Simulation summary

At the DFT (PBEsol) level, Sc2YGaSiO8 (space group Cm) shows an average distance from the Y site to its 6 nearest neighbors of 2.242 angstrom.

According to DFT (PBEsol), RbMg4YAs4 (space group P2/m) has an average distance from the Y site to its 6 nearest neighbors of 3.039 angstrom.

At the DFT (PBEsol) level, ScYN2 (space group P2/m) shows an average distance from the Y site to its 6 nearest neighbors of 2.371 angstrom.

According to DFT (PBE), YAuS3 (space group C2/c) has an average distance from the Y site to its 6 nearest neighbors of 2.773 angstrom.